Crystal  Case  Theory  Remark  Result
P21/c Hf$_{0.5}$Zr$_{0.5}$O$_2$ with 6.25% of the cations replaced by Sc, charge-balanced by O vacancies at 1.56% site concentration  zero external stress, random alloy modelled by one Hf$_{15}$Zr$_{15}$Sc$_2$O$_{63}$ SQS  r2SCAN+rVV10  -  ECN(Sc) 6.2; d$_{mean}$(Sc), bond length 2.129 Å; ECN(Hf) 6.7; d$_{mean}$(Hf), bond length 2.124 Å; ECN(Zr) 6.6; d$_{mean}$(Zr), bond length 2.137 Å
methyl-terminated amorphous SiO$_2$ with residual OH (2.8 Si-CH$_3$ and 1.4 OH per nm²), a model of SiOCH  inhibitor layer of (dimethylamino)trimethylsilane (bound by SiMe3(NMe2) + H* → SiC3H9* + C2H7N), slab cell with a surface area of 1.45 nm²  r2SCAN+rVV10  this method missed its lab check on layers' densities and losses; another form might fill its gaps; one patch of a glass that a learned potential made; the slab may have a lower form  saturation packing density, limited by available sites or by a loss of over 0.5 eV in energy gain relative to the first molecule 0.7 molecules per nm²